Formula  System  Method  Remark  Average distance between the defect C atom and 2 neighboring C atoms [Å]  Bond length r(O–C) in the defect centre [Å]
4H-silicon carbide  interstitial O atom complexed with a C interstitial (O_i–C_i), 4H polytype, charge +2, Cs symmetry  PBEsol at r²SCAN's lattice  further local modes may be missing  1.410  1.450